Crystal  Symmetry  Functional  DOS at EF with SOC [per eV per atom]
Tl3LiSb2S6  C2/m, #12  DFT-r2SCAN  0.43